Calculations on Na₂InFeO₄ (P2/m) with MACE-MPA-0 (machine-learned potential) yield an elastic Debye temperature of 492.8 K. With HSE06 hybrid DFT, we obtain for MnGa₂S₂Se₂ (P1) an elastic Debye temperature of 264.5 K. With DFT (PBEsol), we obtain for Cs₂PdO₂ (Immm) an elastic Debye temperature of 235.4 K. Calculations on LiIn3P2Te2 (P-4m2) with DFT-LDA yield an elastic Debye temperature of 200.0 K. With DFT (PBEsol), we obtain for HgZnSSe (P2/m) an elastic Debye temperature of 242.5 K. With r2SCAN meta-GGA, we obtain for RhCu₁₁ (C2/m) an elastic Debye temperature of 360.6 K. Calculations on ScPt₂Ag (P4/mmm) with r2SCAN meta-GGA yield an elastic Debye temperature of 305.1 K. With DFT (PBEsol), we obtain for Cd₂PbO₄ (Pbam) an elastic Debye temperature of 297.6 K.